When an ultrathin sheet of GdSI is calculated with DFT (PBEsol), the E_vac − E_CBM is 4.9 eV. When a neutral native Al interstitial in Al5Ir in I4/mcm (24-atom supercell) is calculated with DFT (PBEsol), the density of states N(E) averaged over approximately E_F ± 0.4 eV is 0.256 states/eV per atom. We ran MACE-MPA-0+D3(BJ) (machine-learned potential) on a Rh substitutional on Nb in fergusonite yttrium orthoniobate in C2/c (1 out of 4) and found that its ΔE_sub is 8.3 eV. When a vanadium substitutional on Zr in ZnMoZrHf in P4mm (1 out of 8) is calculated with DFT (r2SCAN), the ΔE_sub is 0.6 eV. We ran DFT (r2SCAN) on the Mo2WTa(010) surface in Immm (thickness t = 4.5 Å) and found that its density of states N(E) averaged over approximately E_F ± 0.2 eV is 1.291 states/eV per atom. We ran PET-OMAD-S (machine-learned potential) on AlIn5As2P4 in P1 and found that its ΔE_f is -0.2 eV per atom. When neutral antisite Hg on the Ba sublattice in BiHgBaRb in F-43m (32-atom supercell) is calculated with hybrid DFT (HSE06), the calculated E_gap (HOMO-LUMO) is 0.558 eV. We ran DFT (PBEsol) on La4SeS3O4 in Cm and found that its ΔE_f is -2.7 eV per atom. We ran Stillinger-Weber (force field) on Cd3Zn3Hg4S6Te4 in Cm and found that its Voigt–Reuss–Hill shear modulus is 24.21 GPa, its aggregate Young's modulus Y (VRH) is 64.36 GPa, its maximum zone-centre vibrational frequency of the computational cell is 419.8 cm^-1, its Hg2Cd3S3Te2–Hg2Zn3S3Te2 mixing energy (R3m endmembers as reference) is 5.064 meV/atom, its Poisson's ratio (Voigt–Reuss–Hill average) is 0.329 and its longitudinal acoustic velocity (polycrystalline average) is 3.859 km/s. We ran AM05 on neutral antisite Te on the Ga sublattice (next to 1 In, 1 Se and 2 Te) in a sheet of Ga2In6TeSe7 (32-atom supercell) and found that its E_vac − E_CBM is 4.8 eV. When a neutral Hg-on-Te antisite in HgTeSe2 in C2/m (36-atom cell, from the pure elements) is calculated with optB88-vdW, the defect formation enthalpy ΔH_f is -0.1 eV. When an ultrathin sheet of Sb6SeTe8 in C2/m (layer count 1) is calculated with r2SCAN+D3(BJ), the ΔE_f is -0.1 eV per atom.